First-principles data

| formula | symmetry | system | theory | remark | γ_surf [J/m2] |
|---|---|---|---|---|---|
| hollandite-type MnO₂(110) slab | - | 13.7-Å-thick slab | r²SCAN | not the ground state | 0.9 |
| cubic LaAgInGa(110) slab | No. 216 | 7.5-Å-thick slab | MACE-MPA-0 (machine-learned potential) | - | 0.6 |
| trigonal K₂MgCoH₆(112̄0) slab | No. 164 | 8.6-Å-thick slab | SG4 | doubtful: it includes the strain energy of another functional's geometry | 0.3 |
| rhombohedral Ba₂SrAg(112̄0) slab | No. 160 | 9.0-Å-thick slab | r2SCAN+D3(BJ)-ATM | - | 0.5 |
| Ta3Nb2VC6 | C2/m | (010) surface, 9.3 Å film | BEEF-vdW | doubtful: it includes the strain energy of another functional's geometry | 3.2 |
| orthorhombic YNiGe₂(100) slab | No. 63 | 10.1-Å-thick slab | r²SCAN | - | 1.3 |
| trigonal Pd₂Cu₇(0001) slab | No. 162 | 12.5-Å-thick slab | MEAM (force field) | - | 1.0 |
| tetragonal Pt₂Pd(110) slab | No. 139 | 9.8-Å-thick slab | r2SCAN+D3(BJ)-ATM | - | 2.2 |